DFT-PBEsol gives Ruddlesden-Popper Sr5Ti4O13 with 2 La for Sr and 2 Sc for Ti in 2 formula units (lowest arrangement found, stress-free, space group P-1) (remark: not checked against measurements) a lowest zone-centre optical mode frequency (44-atom cell, LO–TO splitting neglected) of 39 cm-1 and a highest optical phonon frequency at q = 0 (44-atom cell, no non-analytical correction) of 792 cm-1.
DFT-PBEsol gives perovskite CaTiO₃ with 1 In_Ti and 1 Nb_Ti substitutions in 8 formula units (relaxed to zero stress, lowest-energy configuration sampled, SG P1) (remark: not checked against measurements) a lowest zone-centre optical mode frequency (40-atom cell, LO–TO splitting neglected) of 68 cm-1 and a highest optical phonon frequency at q = 0 (40-atom cell, no non-analytical correction) of 805 cm-1.